Q: What does PBEsol give for HfTaAl3C4 (space group P-6m2) (ε_[1-100] = +0.8%, uniaxial)?
A: The mean transverse strain is -0.209 %.

Q: What does PBE give for TaNb3C4 (space group Cmmm) (on the lattice of TaNb3N4)?
A: The density of states within about 0.2 eV of the Fermi level is 0.333 states/eV per atom.

Task: estimate the r²SCAN result for SbFeO3 (space group R3m) (ε_[0001] = +0.75%, uniaxial).
Answer: volume 13.1 Å³ per atom

Task: estimate the SevenNet-0+D3(BJ) (machine-learned potential) result for 1T-stannic selenide (space group P-3m1) (-1.5% (0001) biaxial strain).
Answer: lowest optical phonon at the zone centre (negative if imaginary) 118.7 cm⁻¹